DFT results

Task: estimate the r2SCAN result for a Vac_Pd[0] center in VPdNi6 (P4/mmm, tetragonal) (32-atom simulation cell) (remark: doubtful).
Answer: DOS within ~0.4 eV of E_F 0.960 states/eV per atom, electron spin polarization in an energy window around E_F -49.68 %, total spin moment per cell 6.137 μ_B and largest local spin magnetic moment μ_spin 0.721 μ_B

Q: What does HSE06 give for a (100) slab of TiMo2Al2 (P4/mbm, tetragonal) (6.7 Å thin film)?
A: The calculated E_gap is 0.00 eV.

Q: What does r2SCAN give for a Ge_Ga center in ZnGa2SiAs4 (I-42m, tetragonal) (1/10 substitution)?
A: The lattice constant a is 5.653 angstrom, the c lattice constant is 11.16 angstrom, the average of the 4 shortest interatomic distances from the doping site is 2.506 angstrom and the volume change per atom is 0.888 %.

Q: What does PBEsol give for a S_C center (next to 6 W) in Ti2W3C2N3 (P3m1, trigonal) (1/8 substitution)?
A: The substitutional energy is 2.37 eV.

Q: What does PBEsol give for ZrBi (P2_13, cubic)?
A: The E_f is -0.48 eV/atom.

Q: What does rVV10 give for a Nb_Mo center in SnW2MoS8 (P-6m2, hexagonal) (1/4 substitution)?
A: The DOS within ~0.4 eV of E_F is 0.158 states/eV per atom.

Task: estimate the GAM result for a neutral Al vacancy (next to 8 Al and 4 Ta) in Ta2CuAl5 (P4/mmm) (32-atom cell, from the pure elements).
Answer: E_form 4.17 eV

Q: What does LAK give for Ba5BiSbO2 (Cm, monoclinic) (remark: doubtful: it includes the strain energy of another functional's geometry)?
A: The E_f is -1.81 eV/atom.

Task: estimate the r²SCAN+rVV10 result for a Ge_In center (site 1 of 2) in Y3Sc3In2N8 (Pm, monoclinic) (1/4 substitution) (remark: doubtful: the moment doesn't fit the electron count, so bands are partly filled on this k-mesh).
Answer: calculated largest gap near E_F 0.596 eV and calculated occupied-unoccupied gap 0.000 eV

Q: What does r2SCAN give for a (110) slab of Ti4RuAg (P4/mmm, tetragonal) (6.4 Å thin film)?
A: The surface energy γ is 2.17 J/m².

Task: estimate the r2SCAN result for Pt3B (P222_1, orthorhombic).
Answer: lattice constant a 3.830 angstrom, lattice parameter b 7.256 angstrom and c lattice constant 3.966 angstrom

Q: What does PBEsol give for a neutral La vacancy (17-fold site) in Mg4La2RhAg (Amm2) (32-atom cell)?
A: The DOS within ~0.4 eV of E_F is 0.634 states/eV per atom.